Within r2SCAN+rVV10 with HSE06 band edges, Cd(CH4N2S)2(SCN)2·2H2O [P-1] (remark: only lower bounds) is found to have a p-type doping limit above the VBM of 1.30 eV.
Within r2SCAN, the (001) surface of MgZn7O8 [Cm] (ending in Zn2O2 over Zn2O2 and MgZnO2, from the bulk band edges) is found to have an EA of 4.70 eV.
A Ce vacancy (V(Ce)) in CeHf₃O₈ [P-1, no. 2] was studied in r2SCAN with HSE06 band edges, where its (1-/4-) charge transition level above the VBM equals 1.97 eV and its (1-/4-) charge transition level below the CBM equals 1.95 eV.
Mn3PS8 [R-3m] was studied in r2SCAN+rVV10, where its electron affinity (EA) of a single layer equals 5.29 eV, its net magnetic moment of the monolayer equals 8 μB per formula unit, its layer height h from lowest to highest nucleus equals 2.64 Å, its single-layer strain on separation from the parent crystal equals 0.0 %, its center-to-center distance between adjacent layers in the bulk equals 5.73 Å and its shortest interlayer contact distance d_min equals 3.66 Å.
O vacancy in Pb3ZrTi2O9 [Pmm2] (site 1d at 0.5 0.5 0.11) was studied in DD-RSH-CAM (remark: further charges may be stable), where its (2+/1+) charge transition level above the VBM equals 3.08 eV and its (2+/1+) charge transition level below the CBM equals 0.87 eV.
Within r2SCAN with HSE06 band edges, Zr substituting for Y (Zr(Y)) in 2H-YCuO₂ [P6₃/mmc, no. 194] is found to have a zero-phonon transition energy for hole capture by the q = -1 defect of 2.60 eV, a relaxation energy E_rel (hole capture, initial charge -1) of 0.73 eV, a mean phonon energy Eph for capture of a hole by the -1 charge state of 55 meV, a S (Huang–Rhys, lower bound) for h⁺ capture at q = -1 of 13.4, a classical energy barrier for hole capture by multiphonon emission at charge -1 of 1.20 eV and a PL band maximum ħω_max for radiative capture of a VBM hole in charge state -1 of 1.87 eV.
Within HSE06, the complex formed by F substituting for O and C substituting for O (F(O)–C(O)) in bixbyite In₂O₃ (remark: C_O–F_O(+7) may not be converged) is found to have a total magnetic moment in charge state +7 of 0 μB.
Within r2SCAN+rVV10 with HSE06 band edges, interstitial Li in V2O3(SeO3)2 [P21/c] (remark: further charges may be stable) is found to have a zero-phonon transition energy for hole capture by the q = 0 defect of 2.51 eV, a relaxation energy E_rel (hole capture, initial charge 0) of 0.58 eV, a mean phonon energy Eph for capture of a hole by the 0 charge state of 90 meV, a S (Huang–Rhys, lower bound) for h⁺ capture at q = 0 of 6.4, a classical energy barrier for hole capture by multiphonon emission at charge 0 of 1.61 eV and a PL band maximum ħω_max for radiative capture of a VBM hole in charge state 0 of 1.93 eV.